[PBEsol ΔSCF on r2SCAN geometries] 4H-SiC (P6_3mc), fluorine-fluorine pair (F(C)–F(i)), 4H polytype, charge +2, on the C site with 4 Si at 1.89 Å, atom: F with 2 Si at 1.76 to 1.77 Å and 1 F at 2.03 Å, part of the defect (remark: such values missed their lab check, which had only other elements): F 1s BE shift referenced to the fluorine-on-carbon defect with charge +1 = 0.68 eV
[PBEsol ΔSCF on r2SCAN+rVV10 geometries] clean RuAl(110) surface, F atom (in F5Mo; bonded to Mo) of reacted MoF6 (split into F5Mo (on Al and Ru) and F (on Al and Ru)), surface coverage 1.00 nm⁻² (remark: not checked against measurements; other products may be lower): BE(F 1s) + Φ(adsorbate-free surface) − BE(F 1s, F bonded to Mo in MoF6 gas) = -3.98 eV
[PBEsol ΔSCF on r2SCAN+rVV10 geometries] Si(100)-(2×1) slab with one OH at the same end of every dimer in a row and one H at the opposite end, F atom (in F4S, which has no bond to the surface; bonded to S; one of 2 alike) of reacted SF6 (split into F4S (with no bond to the surface) and 2 × F (on Si)), surface coverage 0.85 nm⁻² (remark: not checked against measurements; other products may be lower; less sure, as electrons probably drifted into a level that the hole pulls down): ΔE_B(F 1s) relative to S-bonded F in SF6 gas = -2.29 eV
[RPBE ΔSCF on r2SCAN+rVV10 geometries] Co(0001) (clean surface), F atom (bonded to 3 Co of the surface; one of 3 alike) of reacted ClF3 (split into Cl (on Co) and 3 × F (on Co)), surface coverage 1.19 nm⁻² (remark: not checked against measurements; other products may be lower): ΔE_B(F 1s) vs. the mean for inequivalent Cl-bound F in ClF3(g) after adding the work function Φ of the adsorbate-free surface = -4.48 eV
[HSE06 ΔSCF on r2SCAN geometries] monoclinic HfO2 (P2_1/c), fluorine-fluorine pair (F(O)–F(i)), charge 0, on the O site with 3 Hf at 2.04 to 2.14 Å, atom: F with 1 F at 2.21 Å, 3 Hf at 2.24 to 2.47 Å and 7 O at 2.36 to 2.85 Å, part of the defect (remark: such values missed their lab check, which had only other elements): F 1s BE shift referenced to the fluorine-on-oxygen defect with charge +1 = -1.85 eV
[HSE06 ΔSCF on r2SCAN+rVV10 geometries] OH-terminated α-cristobalite SiO2(101) bearing 4.9 single Si–OH groups per square nanometer, F atom (bonded to Zr; one of 4 alike) of intact adsorbed ZrF4, surface coverage 0.61 nm⁻² (remark: not checked against measurements): ΔE_B(F 1s) relative to Zr-bonded F in ZrF4 gas = -1.54 eV
[PBEsol ΔSCF on r2SCAN+rVV10 geometries] Ru(0001) (clean surface), F atom (bonded to S, and to Ru of the surface; one of 2 alike) of intact adsorbed SF4, surface coverage 0.99 nm⁻² (remark: not checked against measurements; at best metastable, as a reacted form is lower): F 1s BE shift (adsorbate-free surface's work function added, ref. S-bound F in SF4 gas, 1.66 Å from its non-H neighbor) = -3.77 eV
[HSE06 ΔSCF on r2SCAN+rVV10 geometries] β-Si3N4(0001) with 6.0 NH2 and 6.0 NH per nm², F atom (in F5H5HfN3W; bonded to W) of the adsorbed product of the step Hf-N-H* + WF6 → Hf-N-WF5* + HF (earlier: HfCl4 binds at N-H and loses Cl as HCl, then NH3 replaces the grafted group's Cl with NH2, releasing HCl (three times)), coverage 0.67 per nm² (remark: not checked against measurements; the product may have lower forms): ΔE_B(F 1s) relative to W-bonded F in WF6 gas = -5.90 eV
[r2SCAN ΔSCF on r2SCAN+rVV10 geometries] W(110) (clean surface), F atom (bonded to W of the surface) of reacted hexafluorobutadiene (split into 3 × F (on W) and C4F3 (on W)), surface coverage 0.88 nm⁻² (remark: not checked against measurements; other products may be lower): F 1s BE shift (adsorbate-free surface's work function added, ref. C-bound F in C4F6 gas, 1.31 Å from its non-H neighbor) = -6.13 eV, initial-state part of the F 1s shift (relative to F bonded to C in gaseous C4F6, 1.31 Å from its heavy neighbour, after adding the adsorbate-free surface's work function) = -2.20 eV, final-state (screening) part of the F 1s shift (relative to F bonded to C in gaseous C4F6, 1.31 Å from its heavy neighbour, after adding the adsorbate-free surface's work function) = -3.93 eV
[HSE06 ΔSCF on r2SCAN+rVV10 geometries] non-crystalline Al2O3 carrying 7.2 OH per nm² of surface, F atom (bonded to Cl; one of 2 alike) of intact adsorbed ClF3, surface coverage 0.90 nm⁻² (remark: not checked against measurements; one small patch, and a learned potential made the glass; the surface is metastable, as it has a lower form; at best metastable, as a reacted form is lower; less sure, as electrons probably drifted into a level that the hole pulls down): F 1s core-electron binding energy shift (ΔCEBE) from F attached to Cl by a bond of 1.71 Å in gaseous ClF3 = -1.33 eV
[RPBE ΔSCF on r2SCAN+rVV10 geometries] Rh(111) (clean surface), F atom (bonded to C; F-C 1.38 Å; one of 2 alike) of intact adsorbed hexafluorobutadiene, surface coverage 1.01 nm⁻² (remark: not checked against measurements): F 1s BE shift (adsorbate-free surface's work function added, ref. C-bound F in C4F6 gas, 1.35 Å from its non-H neighbor) = -3.87 eV
[r2SCAN ΔSCF on r2SCAN+rVV10 geometries] Si0.5Ge0.5(100)-(2×1) with the dangling bond of every dimer atom saturated by one H, F atom (in F4S, which has no bond to the surface; bonded to S; F-S 1.69 Å; one of 2 alike) of reacted SF6 (split into F4S (with no bond to the surface) and 2 × F (on Si)), surface coverage 0.82 nm⁻² (remark: not checked against measurements; one random arrangement of the alloy; other products may be lower; less sure, as electrons probably drifted into a level that the hole pulls down): ΔE_B(F 1s) relative to S-bonded F in SF6 gas = -4.27 eV, F 1s BE shift due to final-state effects, referenced to F bound to S in SF6 vapor = -2.51 eV
[r2SCAN ΔSCF on r2SCAN+rVV10 geometries] clean c-TaN(100) with a distorted structure, F atom (bonded to C; one of 6 alike) of intact adsorbed hexafluoroacetylacetone (enol), surface coverage 0.65 nm⁻² (remark: not checked against measurements; the thin slab distorts; the surface is metastable, as it has a lower form; the slab is probably too thin, so it may be 0.4 eV off): core-level F 1s binding-energy shift (relative to F bonded to C in gaseous Hhfac, 1.34 Å from its heavy neighbour, after adding the adsorbate-free surface's work function) = -2.80 eV, initial-state part of the F 1s shift (relative to F bonded to C in gaseous Hhfac, 1.34 Å from its heavy neighbour, after adding the adsorbate-free surface's work function) = -0.96 eV, final-state (screening) part of the F 1s shift (relative to F bonded to C in gaseous Hhfac, 1.34 Å from its heavy neighbour, after adding the adsorbate-free surface's work function) = -1.84 eV
[PBEsol ΔSCF on r2SCAN+rVV10 geometries] pristine NiSi(010) in the Pnma setting with b as the smallest lattice parameter, F atom (in FSi; bonded to Si) of reacted SiF2 (split into FSi (on Ni and Si) and F (on Si)), surface coverage 0.89 nm⁻² (remark: not checked against measurements; the thin slab distorts; the surface is metastable, as it has a lower form; other products may be lower): BE(F 1s) + Φ(adsorbate-free surface) − BE(F 1s, F bonded to Si in SiF2 gas) = -3.43 eV
[r2SCAN ΔSCF] InGaZnO4 (P2/m), F on O's site next to Li on Zn's site, Ga and Zn ordered in rows, charge 0, on the O site with 1 Zn at 1.98 Å and 3 In at 2.15 to 2.17 Å, atom: F with 1 Li at 2.10 Å and 3 In at 2.27 to 2.29 Å, part of the defect (remark: such values missed their lab check, which had only other elements): F 1s BE shift referenced to the fluorine-on-oxygen defect with charge +1 = -0.56 eV, initial-state component of the F 1s XPS chemical shift, referenced to fluorine substituting for oxygen in the +1 charge state = -0.65 eV, final-state contribution to the F 1s core-level shift relative to F on the O site in charge state +1 = 0.09 eV